optB88-vdW//rev-vdW-DF2 run on reaction Al(N(CH3)2)2(acac)* → Al(N(CH3)2)2* + acac* on Al-terminated RuAl(100), acac: acetylacetonate (remark: the same calculation in rev-vdW-DF2 missed its lab check) finished: reaction barrier measured from the adsorbed reactant = 1.80 eV, transition-state energy referenced to the vapor-phase reactant = -1.81 eV
RPBE//rev-vdW-DF2 run on the reaction SiClF* → SiCl* + F* on Ni/Si-terminated NiSi(111) (remark: the surface itself rearranges) finished: reaction barrier measured from the adsorbed reactant = 0.59 eV
rev-vdW-DF2 run on reaction Mo(CH3C(CH2)(CH3)N)((CH3)3CN)(N(CH3)2)2* → Mo((CH3)3CN)(N(CH3)2)2* + CH3C(CH2)(CH3)N* on Si-terminated tetragonal MoSi2(112) (remark: this method missed its lab check; the barrier may be far too high, as the path may not begin at the reactant's lowest pose) finished: reaction barrier measured from the adsorbed reactant = 1.47 eV
rev-vdW-DF2 run on the reaction cyclo[CCH2CH2CHCHCH2CH2CH]* → cyclo[CCH2CH2CCHCH2CH2CH]* + H* on Ir(211) (remark: this method missed its lab check) finished: reaction barrier measured from the adsorbed reactant = 0.25 eV
optB88-vdW//rev-vdW-DF2 run on *HCOO → *HCO + *O over Mo(321) (remark: the same calculation in rev-vdW-DF2 missed its lab check) finished: reaction barrier measured from the adsorbed reactant = 0.42 eV
r²SCAN+rVV10//rev-vdW-DF2 run on AlFI2(ads) → AlI2(ads) + F(ads) on CoAl(110) with mixed Al/Co termination (remark: the same calculation in rev-vdW-DF2 missed its lab check; an adsorbate has partly split; the energy of spin polarization is rev-vdW-DF2's; the barrier may be too low, as DFT didn't follow the whole path; the slab's lower magnetic state isn't used) finished: reaction barrier measured from the adsorbed reactant = 2.03 eV
r²SCAN+rVV10//rev-vdW-DF2 run on reaction Al(Me-amd)* → Al* + Me-amd* on Al/Ir-terminated IrAl(110), Me-amd: N,N'-dimethylacetamidinate (remark: the same calculation in rev-vdW-DF2 missed its lab check; the saddle has no imaginary mode on a rigid slab; DFT didn't follow the whole path) finished: reaction barrier measured from the adsorbed reactant = 1.39 eV
r²SCAN+rVV10//rev-vdW-DF2 run on dissociation of adsorbed CH2NC into adsorbed CH2 and CN on the Si-terminated NiSi2(111) surface (remark: the same calculation in rev-vdW-DF2 missed its lab check) finished: reaction barrier measured from the adsorbed reactant = 1.09 eV
r²SCAN+rVV10//rev-vdW-DF2 run on surface reaction AlI3(ads) → AlI2(ads) + I(ads) on NiAl(110) (Al/Ni termination, Al precoverage 12.8 nm⁻²), cell cross-section 0.94 nm^2 (remark: the same calculation in rev-vdW-DF2 missed its lab check on clean surfaces' barriers) finished: reaction barrier measured from the adsorbed reactant = 0.33 eV, transition-state energy referenced to the vapor-phase reactant = -1.48 eV
rev-vdW-DF2 run on *SiCl3 → *SiCl2 + *Cl over Rh(111) (remark: this method missed its lab check) finished: reaction barrier measured from the adsorbed reactant = 0.10 eV
r²SCAN+rVV10//rev-vdW-DF2 run on step with initial state CN* and final state C* + N* on Ru (10-15) (remark: the same calculation in rev-vdW-DF2 missed its lab check) finished: reaction barrier measured from the adsorbed reactant = 1.46 eV
RPBE//rev-vdW-DF2 run on reaction Ru(EtCp)2* → Ru(cyclo[C(CHCH3)CHCHCHCH])(EtCp)* + H* on Ru/Si-terminated CsCl-type RuSi(110) (remark: the reactant is unbound in this method, so this means little; the top lies below the separated reactants or products) finished: reaction barrier measured from the adsorbed reactant = 1.17 eV